Calculated properties

gas-phase silyl group transfer between ZrF4 and SiHCl3 producing Zr(SiCl3)F3 and HF by r2SCAN-D4 on a saddle from the learned potential OrbMol-v2 (remark: not checked against measurements; DFT didn't confirm this saddle) -> transition-state electronic energy relative to the separated reactants (singlet path, step 2 of 2) 179.1 kJ/mol
clean Ru(0001), band of the bend of CH bonded to two C and Ru (mixed with the C-C stretch of CH bonded to two C and Ru; the highest in wavenumber of 6 such; 2 modes per cell) at the reacting site before the step C5H5* + H* → CpH (earlier: CpH dissociates at a bond to H), 1.0 nm² cell by r2SCAN+rVV10 -> share of the named motion in the band 55 %
the aqueous conversion of [Y(C10H12N2O8)(H2O)2]⁻ (dodecahedral, singlet, ligand bound by 2 amine N and 4 carboxyl O) to [Y(C10H12N2O8)(H2O)]⁻ (pentagonal bipyramidal, singlet, ligand bound by 2 amine N and 4 carboxyl O), balanced by liquid water; ligand, in any protonation state: ethylenediaminetetraacetate by PBE0-D3(BJ)/SMD//B3LYP-D4 with no outer waters (remark: not checked against measurements) -> standard Gibbs energy change at 25 °C 5.1 kJ/mol
a free-standing (101) film of 6 cation layers cut from tetragonal (P42/nmc) HfO2, indexed on a 3.6 × 3.6 × 5.2 Å cell, bare, doped with 1 Al for Hf and 1 interstitial H per 45 Å² cell, dopants in the second cation layer by r2SCAN+rVV10 (remark: not checked against measurements; the doped film is only metastable) -> mean change on doping in the bond vectors of cation layer 1 (counted from the face near the dopants) 0.50 Å, mean change on doping in the bond vectors of cation layer 2 (counted from the face near the dopants) 0.32 Å, mean change on doping in the bond vectors of cation layer 3 (counted from the face near the dopants) 0.11 Å, mean change on doping in the bond vectors of cation layer 4 (counted from the face near the dopants) 0.04 Å, mean change on doping in the bond vectors of cation layer 5 (counted from the face near the dopants) 0.02 Å, mean change on doping in the bond vectors of cation layer 6 (counted from the face near the dopants) 0.02 Å
the reaction Ru(acac)(CO)2* → Ru(CO)2* + acac* on Al/Ru-terminated RuAl(110), acac: acetylacetonate by r2SCAN+rVV10//rev-vdW-DF2 (remark: the same calculation in rev-vdW-DF2 missed its lab check; DFT didn't follow the whole path; the slab's lower magnetic state isn't used) -> activation barrier from the adsorbed reactant 0.80 eV
an adlayer of cod on Ir(100), 1.86 nm² cell, cod: 1,5-cyclooctadiene by optB88-vdW//rev-vdW-DF2 (remark: not checked against measurements) -> mean adsorption energy per adsorbate (negative if bound) (0.5 per nm²) -2.76 eV, mean adsorption energy per adsorbate (negative if bound) (1.1 per nm²) -2.72 eV, mean adsorption energy per adsorbate (negative if bound) (1.6 per nm²) -2.56 eV, mean adsorption energy per adsorbate (negative if bound) (2.7 per nm²) -2.23 eV, mean adsorption energy per adsorbate (negative if bound) (3.2 per nm²) -2.02 eV
amorphous Ga-Zn oxide (Ga:Zn = 1:2), Zn atom (neighbours O at 1.90, 1.90, 1.98 and 2.28 Å; nearest metal Ga at 2.92 Å; 2.72 Å from the defect) at interstitial H (charge +1; as a hydroxyl; nearest metals Ga at 2.4 Å, Zn at 2.5 Å, Zn at 2.5 Å, Zn at 2.7 Å and Zn at 2.7 Å) by r2SCAN ΔSCF (remark: not checked against measurements; a learned potential made the glass; includes a lasting rearrangement of the glass; without the cell's charged background, about 0.2 eV higher per unit of positive charge) -> core-level Zn 2p binding-energy shift (relative to its element's mean in the defect-free film) -0.17 eV
β-Si3N4 (space group P63/m), Ge on Si's site next to Ge on Si's site, net spin 1 μB at charge -1 and 0 μB at charge -2, in a metastable form at charge -1 by HSE06 (remark: it has rearranged away from the named sites; one charge is never the lowest (negative U); such barriers missed their lab check, and real ones can be far lower) -> classical capture barrier from the configuration-coordinate curves (electron capture at charge -1) 0.13 eV, Marcus capture barrier (electron capture at charge -1) 0.27 eV, Marcus capture barrier (hole capture at charge -2) 0.63 eV
clean Al(111), ordered monolayer of the phosphonic acid C6H7O3P (R-PO(OH)2 → RPO3H* + ½ H2, R = phenyl), 4.15 molecules per nm², 2 per cell by rev-vdW-DF2 (remark: this kind of calculation missed its lab check; such tilts were far too large) -> mean tilt of the tails from the surface normal 26.5 degrees
Ag (space group Fm-3m), substitutional Al solute on the Ag site at a coherent (111) twin boundary, relative to its site in the bulk by PBEsol on rescaled r2SCAN geometries (VASP) (remark: not checked against measurements) -> site energy (0.0 Å from the fault's middle, in hexagonal stacking) -0.027 eV, site energy (2.4 Å from the fault's middle, in cubic stacking) -0.008 eV
amorphous InGa3Zn2O8 with an amorphous Al2O3 overlayer, O atom (bonded to 3 Al at 1.83 to 2.06 Å and 1 Sn at 2.18 Å; bonded to the added Sn; 2.0 Å into the amorphous Al2O3 from the interface) at Sn on Ga's site with added H (charge +2; 0.6 Å into the amorphous InGa3Zn2O8 from the interface) in a stack by PBEsol ΔSCF on HSE06 geometries (remark: atoms' shifts narrowly missed their lab check; one small model of the interface; includes a wider rearrangement of the stack; an unsure alignment) -> core-level O 1s binding-energy shift (relative to the mean line inside the amorphous Al2O3 without the defect) 0.86 eV, initial-state part of the O 1s shift (relative to the mean line inside the amorphous Al2O3 without the defect) 1.45 eV, final-state (screening) part of the O 1s shift (relative to the mean line inside the amorphous Al2O3 without the defect) -0.59 eV
a-InGaZnO4, In atom (bonded to 5 O; 3.89 Å from the defect) at an O vacancy with one H 2.2 Å away (charge -1; as H on metal; the missing O was bonded to 1 In, 1 Ga and 1 Zn; the metals nearest to the vacant site are In at 1.6 Å, Ga at 1.7 Å, Zn at 2.5 Å, Zn at 2.7 Å and Ga at 3.7 Å) by r2SCAN (remark: not checked against measurements; a learned potential made the glass; metals trap two of the electrons, and in HSE06 such forms are almost never as stable as charge +1; without the cell's charged background, about 0.2 eV higher per unit of positive charge; with the core hole its sign may differ) -> initial-state In 1s binding-energy shift (relative to its element's mean in the defect-free film) 0.23 eV, initial-state In 1s binding-energy shift (relative to the same atom without the defect) -0.16 eV
HBr adsorbed on bare anatase TiO2(001), coverage 0.78 per nm², intact by HSE06-D3//r2SCAN+rVV10 (remark: not checked against measurements; the real surface's reconstruction is left out; the surface is metastable, as it has a lower form; at best metastable, as a reacted form is lower in r2SCAN+rVV10; a bond of the surface opens) -> adsorption energy (negative if bound) -0.69 eV
one additional C atom incorporated in an amorphous Ru70Ta30 matrix, in one cell, at the highest saddle of the easiest endless path, with nearby atoms Ru 1.98, Ru 1.98, Ru 2.04, Ru 2.09, Ta 2.21, Ta 2.55 Å away by r2SCAN (remark: a learned potential made the glass; no mode is imaginary here, as the unstable one also moves the host) -> vibrational frequency of C in the fixed host (lowest of three modes) 198 cm⁻¹, vibrational frequency of C in the fixed host (middle of three modes) 590 cm⁻¹, vibrational frequency of C in the fixed host (highest of three modes) 658 cm⁻¹
Pbcn ZrO2 (100) slab in vacuum (6 cation layers), indexed on a 5.0 × 5.6 × 5.2 Å cell, with 1 × (O replaced by 2 F) on each face per 29 Å² cell by r2SCAN+rVV10 (remark: not checked against measurements; the Pbcn crystal isn't quite a minimum) -> mean bond length of O bound to 3 cations (at the surface) 2.12 Å, mean Bader charge of O bound to 3 cations (at the surface) -1.33 e, mean bond length of O bound to 4 cations (at the surface) 2.30 Å, mean Bader charge of O bound to 4 cations (at the surface) -1.39 e
ZrHfO4 (space group Pc), lanthanum at the zirconium position complexed with aluminum at the zirconium position, an ordered alloy, in its lowest form at each charge by HSE06 (remark: not checked against measurements) -> change in formation energy at a hydrostatic volume change of -1.5% (charge -2, Fermi level at the valence band top) 190 meV, change in formation energy at a hydrostatic volume change of +1.5% (charge -2, Fermi level at the valence band top) -192 meV, change in formation energy at -2% biaxial strain in the (001) plane (charge -2, Fermi level at the valence band top) 224 meV, change in formation energy at +2% biaxial strain in the (001) plane (charge -2, Fermi level at the valence band top) -331 meV, change in formation energy at -1% strain under uniaxial stress along [100] (charge -2, Fermi level at the valence band top) -2 meV, change in formation energy at +1% strain under uniaxial stress along [100] (charge -2, Fermi level at the valence band top) -9 meV
amorphous InGaZnO_x (In/Ga/Zn molar ratio 5/1/3), O atom (bonded to 3 In; 3.08 Å from the defect) at an O vacancy holding two H (charge +2; as one H on metal and a hydroxyl; the missing O was bonded to 2 In and 2 Zn; nearest metals In at 1.9 Å, Zn at 2.1 Å, Zn at 2.2 Å, In at 2.6 Å and Zn at 3.7 Å) by LAK on r2SCAN geometries (remark: such values missed their lab check; a learned potential made the glass) -> quadrupole coupling C_Q of ¹⁷O 4.76 MHz
amorphous indium zinc oxide with an atomic In:Zn ratio of 2:1, O atom (bonded to 2 In and 2 Zn; 2.72 Å from the defect) at an O vacancy (charge +2; the missing O was bonded to 3 In; nearest metals In at 2.4 Å, In at 2.5 Å, Zn at 2.8 Å, In at 3.2 Å and In at 3.4 Å) by r2SCAN (remark: such values missed their lab check; a learned potential made the glass) -> quadrupole coupling C_Q of ¹⁷O 3.85 MHz, field-gradient asymmetry η 0.28
clean m-HfO2(-111), surface O atom (bonded to 2 Hf, and to Nb of the adsorbate; 0.2 Å above the adsorbate-free surface's top heavy atom) beside reacted NbCl5 (split into Cl4Nb (on Hf and O) and Cl (on Hf)), coverage 0.76 per nm² by r2SCAN+rVV10 (remark: other products may be lower) -> shortest bond length O-Hf 2.16 Å, longest bond length O-Hf 2.58 Å, bond length O-Nb (to the adsorbate) 1.82 Å
amorphous InGaZnO_x (In/Ga/Zn molar ratio 10/1/1), O atom (bonded to 4 In at 2.12 to 2.21 Å), defect-free, quenched sample 6 by r2SCAN with semicore states (remark: such values missed their lab check; a learned potential made the glass) -> quadrupole coupling C_Q of ¹⁷O 2.09 MHz
MgO (space group Fm-3m), magnesium vacancy complexed with sodium at the magnesium position, charge +1, spin 2, about C2v symmetry by HSE06 -> net spin on all the Mg atoms -0.06 electrons, net spin on all the Na atoms 0.00 electrons, net spin on all the O atoms 4.06 electrons
hexagonal La2O3 (space group P-3m1), titanium at the lanthanum position, net spin 0 μB at charge +1 and 1 μB at charge 0 by HSE06 + one-dimensional multiphonon theory (remark: from an extrapolated curve; such values missed their lab check badly, and real capture can be far faster) -> direct multiphonon capture cross-section at 300 K (electron capture at charge +1) 1.1e-14 cm², direct multiphonon capture cross-section at 150 K (electron capture at charge +1) 2.3e-14 cm², direct multiphonon capture cross-section at 450 K (electron capture at charge +1) 7.2e-15 cm², direct multiphonon capture coefficient at 300 K (electron capture at charge +1) 1.3e-07 cm³/s, activation energy of the capture cross-section near 300 K (electron capture at charge +1) -0.03 eV
SiF2I2 on (110)-oriented tetragonal MoSi2 with a mixed Mo/Si terminating layer by detailed balance with unit sticking on optB88-vdW//rev-vdW-DF2 (remark: the same calculation in rev-vdW-DF2 missed its lab check on binding energies) -> log10 of the desorption rate constant in s⁻¹ (200 °C) -5.7, log10 of the desorption rate constant in s⁻¹ (300 °C) -1.8, log10 of the desorption rate constant in s⁻¹ (400 °C) 1.0
ZrC (space group Fm-3m), lithium interstitial migration by r2SCAN -> Bader charge of Li (in the lowest state) 0.78 e, magnetic moment of Li (in the lowest state) 0 μB, relaxation volume (in the lowest state) 7.9 Å³, shortest Li-C distance (in the lowest state) 2.03 Å, shortest Li-Zr distance (in the lowest state) 2.22 Å